First-principles data

Calculations on the Va(Ge)–Si(Ge) complex in rutile GeO2 (P42/mnm) (charge -3, spin 1/2, about C1 symmetry, nucleus: Ge with 6 O at 1.77 to 1.95 Å, 3.55 Å from the atom with the most spin) with PBEsol on HSE06 geometries (remark: the isotropic part lacks core polarization) yield an isotropic ⁷³Ge hyperfine coupling a of 1.30 MHz and an axial ⁷³Ge hyperfine coupling b (A∥ = a + 2b) of -0.04 MHz. Calculations on Hg(Ge) in diamond-cubic Ge (Fd-3m) (at the measured lattice, charge 0, spin 1, about C3v symmetry, nucleus: Ge with 4 Ge at 2.43 to 2.46 Å, 3.99 Å from the atom with the most spin, mean of 3 alike) with PBEsol on HSE06 geometries (remark: the ground state is unsure; probably depends on the cell's size; sensitive to the k-mesh; the isotropic part lacks core polarization) yield an isotropic ⁷³Ge hyperfine coupling a of -0.90 MHz and an axial ⁷³Ge hyperfine coupling b (A∥ = a + 2b) of -0.40 MHz. With HSE06, we obtain for Mn(Si) in zinc-blende SiGe (F-43m) (an ordered alloy, charge 0, spin 3/2, about C3v symmetry, nucleus: Ge with 3 Si at 2.37 to 2.40 Å and 1 Mn at 2.51 Å, 2.51 Å from the atom with the most spin, mean of 3 alike) (remark: may be spin-contaminated; sensitive to the k-mesh; the isotropic part lacks core polarization) an isotropic ⁷³Ge hyperfine coupling a of 15.3 MHz and an axial ⁷³Ge hyperfine coupling b (A∥ = a + 2b) of 4.19 MHz.